## Ti5Ge4N3 (R-3m)
r2SCAN results
total magnetic moment per atom: 0.00 μB per atom